compound	space group	system	functional	remark	substitution energy [eV]
Fe5B2Si	I4/mcm	Co substituting for Fe (3-fold site), 1 in 20	DFT-HSE06	doubtful: it includes the strain energy of another functional's geometry	-0.01
LiAlSi<sub>2</sub>O<sub>6</sub>	C222, #21	Ge on the Al site (Ge<sub>Al</sub>), sublattice concentration 1/4	MACE-MPA-0 (machine-learned potential)	-	5.19
Cs<sub>2</sub>Li<sub>3</sub>Br<sub>5</sub>	C2/m, #12	Te on the Br site (Te<sub>Br</sub>) (4-fold site), sublattice concentration 1/15	DFT-r2SCAN	-	3.06
CaPt4Si2	P42/mnm	Na substituting for Ca, 1 in 4	SCAN	doubtful: it includes the strain energy of another functional's geometry	1.65
InGa2Sb3	C2	Hg substituting for In, 1 in 6	BEEF-vdW	doubtful: it includes the strain energy of another functional's geometry	0.41
Ga<sub>7</sub>NAs<sub>6</sub>	I-4m2, #119	In on the Ga site (In<sub>Ga</sub>) (site 2 of 4), sublattice concentration 1/14	TM	doubtful: it includes the strain energy of another functional's geometry	0.54
SnGeSi<sub>3</sub>	R-3m, #166	Sb on the Sn site (Sb<sub>Sn</sub>), sublattice concentration 1/6	DFT-HSE06	doubtful: it includes the strain energy of another functional's geometry	0.63
Hf4GaSnN2	P-6m2	Ta substituting for Hf (site 2 of 2), 1 in 16	r2SCAN+SOC	doubtful: it includes the strain energy of another functional's geometry	1.14
VTe2	P-3m1	Zr substituting for V, 1 in 9	rVV10	-	-1.61
wolframite-type MgWO<sub>4</sub>	P2/c, #13	Bi on the W site (Bi<sub>W</sub>), sublattice concentration 1/8	DFT-r2SCAN	doubtful: two programs disagree under PBEsol	8.52
La2AgCu4Ge3	P-4m2	Ga substituting for Ge (4-fold site), 1 in 12	r2SCAN+SOC	doubtful: it includes the strain energy of another functional's geometry	0.09
MnFeSi2	Fm-3m	Ni substituting for Mn, 1 in 8	DFT-HSE06	-	-3.13
Hf<sub>4</sub>AlC<sub>2</sub>Sb	P-6m2, #187	Cd on the Sb site (Cd<sub>Sb</sub>), sublattice concentration 1/4	SOGGA	-	0.26
Zr<sub>5</sub>Te<sub>4</sub>	I4/m, #87	Hf on the Zr site (Hf<sub>Zr</sub>) (7-fold site), sublattice concentration 1/15	optB88-vdW	doubtful: it includes the strain energy of another functional's geometry	0.41
chalcopyrite AgAlSe2	I-42d	S substituting for Se, 1 in 16	MACE-MPA-0 (machine-learned potential)	-	-0.20
LaZnNiGe<sub>2</sub>	I-4m2, #119	In on the Zn site (In<sub>Zn</sub>), sublattice concentration 1/5	r2SCAN+rVV10	-	0.79
Fe<sub>11</sub>Si<sub>5</sub>	Pm-3m, #221	Ni on the Fe site (Ni<sub>Fe</sub>) (next to 3 Fe and 5 Si), sublattice concentration 1/22	DFT-r2SCAN	doubtful: it includes the strain energy of another functional's geometry	-0.73
hexagonal Ga<sub>2</sub>S<sub>3</sub>	-	Al on the Ga site (Al<sub>Ga</sub>) (site 2 of 2), sublattice concentration 1/12	DFT-r2SCAN	-	-1.07
CuHg<sub>2</sub>InS<sub>4</sub>	Pmn2<sub>1</sub>, #31	Zn on the Cu site (Zn<sub>Cu</sub>), sublattice concentration 1/4	r2SCAN+rVV10	-	-0.23
Ta<sub>2</sub>SnO<sub>6</sub>	C2/c, #15	Sc on the Ta site (Sc<sub>Ta</sub>), sublattice concentration 1/8	r2SCAN+rVV10	doubtful: it includes the strain energy of another functional's geometry	1.06
Bi<sub>2</sub>Te	P-3m1, #164	Mn on the Bi site (Mn<sub>Bi</sub>) (site 2 of 3), sublattice concentration 1/24	DFT (LDA)	doubtful: it includes the strain energy of another functional's geometry	0.65
Cu3Au-type Pt<sub>3</sub>Sn	-	Al on the Sn site (Al<sub>Sn</sub>), sublattice concentration 1/8	DFT-PBEsol	-	-1.25
ZrMoZn<sub>4</sub>	F-43m, #216	Nb on the Mo site (Nb<sub>Mo</sub>), sublattice concentration 1/4	DFT-HSE06	-	-0.22
rhombohedral Mn<sub>5</sub>Al<sub>8</sub>	-	Si on the Mn site (Si<sub>Mn</sub>) (next to 6 Al and 6 Mn), sublattice concentration 1/10	DFT-HSE06	-	-0.08